Simulation summary

compound; space group; case; theory; remark; result
Sc₅SiSe₄; I4/m, No. 87; -; PBEsol; -; mean atomic volume 20 A^3/atom
barium tantalum oxide (Ba₄Ta₂O₉); P6₃/m, No. 176; Br-for-O substitution (4-fold site), 1 in every 18 substituted; GW (G₀W₀@r2SCAN); -; "calculated maximum gap around the Fermi energy 3.159 eV; calculated E_gap (HOMO-LUMO) 2.093 eV"
magnesium titanium carbide (MgTi₂C); R3m, No. 160; (112̄0) surface plane, 6.1 Å thin film; LDA; doubtful: it includes the strain energy of another functional's geometry; γ_surf 2.3 J m⁻²
Sc3AlN2; P63/mmc; As substituting for N, 1 in 16; HSE06; -; energy of substitution 4.1 eV
EuGe2-type BaSi₂; -; Na-for-Ba substitution, doped with 16.7% sodium; AM05; -; density of states within about 0.4 eV of the Fermi energy 0.296 states/eV per atom
Fe2Co5PtNi4; P-1; -; r2SCAN; -; mean atomic volume 11 A^3/atom
Ti₄Ta₄W₃ intermetallic; C2/m, No. 12; (110) surface plane, 13.4 Å thin film; r2SCAN; -; workfunction 4.4 eV
Hf₃SnSe₆Te₂; Cm, No. 8; -; OFR2; -; density of states within about 0.4 eV of the Fermi energy 0.191 states/eV per atom
face-centered cubic Au; -; As at a substitutional site, 1 in every 27 substituted; HSE06; -; energy of substitution 0.6 eV
Sc₂Au₃In intermetallic; P3̄m1, No. 164; neutral antisite Sc on the In sublattice, 36-atom host supercell; r2SCAN; -; density of states within about 0.4 eV of the Fermi energy 0.501 states/eV per atom
Y₃CTe; Cmcm, No. 63; -; PET-MAD-S 1.6 (machine-learned potential); -; E_form -0.9 eV atom⁻¹
cesium thallium bromide (Cs₂Tl₃Br₅); C2/m, No. 12; -; PET-MAD-S 1.6+D3(BJ) (machine-learned potential); -; E_form -1.5 eV atom⁻¹
Sc₃IrGa₅ intermetallic; P6̄2m, No. 189; (101̄0) surface plane, 5.7 Å thin film; r2SCAN; -; density of states within about 0.2 eV of the Fermi energy 0.941 states/eV per atom
tin germanide (SnGe₂); I4̄m2, No. 119; -; r2SCAN; -; mean atomic volume 27 A^3/atom
lead cadmium tin sulfide (Pb₂CdSn₂S₅); C2/m, No. 12; neutral antisite Sn on the Pb sublattice, 30-atom host supercell; r2SCAN; doubtful: the cells may differ in a second way, such as a distortion that only some of them made, so their differences needn't come from the stated change; "calculated maximum gap around the Fermi energy 0.518 eV; calculated E_gap (HOMO-LUMO) 0.518 eV"
Mg3SbAs5; Cc; -; SOGGA; doubtful: it includes the strain energy of another functional's geometry; mixing enthalpy with respect to Cmce MgSb₂ and Cmce MgAs₂ 12.94 meV per atom